Calculated properties

rhombohedral Ni5NbP6O24 in R3 by r2SCAN+U -> mean Bader basin volume (Ni) 9.0 Å³, mean Bader basin volume (Nb) 8.9 Å³, mean Bader basin volume (P) 2.8 Å³, mean Bader basin volume (O) 14.9 Å³
orthorhombic Au5Cu5La2 in Pmmm by r²SCAN -> nearest neighbours (Cu–Cu) 2.63 Å, nearest neighbours (Cu–Au) 2.64 Å, nearest neighbours (Au–Au) 2.79 Å, nearest neighbours (La–Au) 3.05 Å
La3FeBi in P63/mmc by r2SCAN+rVV10 -> nearest neighbours (La–Fe) 2.69 Å, nearest neighbours (La–Bi) 3.61 Å
orthorhombic GaNi5Sc6 in Cmmm by r²SCAN -> permittivity at 633 nm (ε1) 1.4, permittivity at 633 nm (ε2) 7.4
orthorhombic CuLaSrSe3 in Cmcm by r2SCAN+rVV10 -> energy above hull 21 meV/atom, cohesive energy 4.89 eV/atom, density 5.59 g/cm³
Y2In5Ga in Pbam by r²SCAN -> formation energy -0.52 eV/atom
K3NpF8 in I4/mmm by r2SCAN+U -> magnetic moment 0.17 μB/atom
orthorhombic ScCuCaTe2S in Cmcm by r²SCAN -> field gradient Vzz (Te) 10.6 ×10²¹ V/m², field gradient's asymmetry (Te) 0.19, field gradient Vzz (S) 3.96 ×10²¹ V/m², field gradient's asymmetry (S) 0.25, quadrupole coupling size (S) 6.65 MHz, highest NQR line (S) 3.36 MHz
Zn2NiWO6 in P21/c by r2SCAN+U -> distance to the next valence band of its spin 0.00 eV
monoclinic IrLu3O7 in P2_1/m by HSE06 -> sizes of the largest moments within atomic spheres (Ir) 0.88 μB, sizes of the largest moments within atomic spheres (O) 0.20 μB
hexagonal AgSrAs in P6_3/mmc by r²SCAN -> hole mass (in the ab plane) 0.13 m_e, hole mass (along c) 0.83 m_e
tetragonal Ga5RuMg in P4/mmm by r²SCAN -> interband ε2 (3 eV) 18, interband ε2 (5 eV) 8.3